DFT results

* BaSeF (C2/m, No. 12): r²SCAN shear modulus 22 GPa, Young's modulus 56 GPa
* ordered MgSe0.0625S0.9375 (I-43m, No. 217): r2SCANh density 2.16 g/cm³, energy above competing phases 32 meV/atom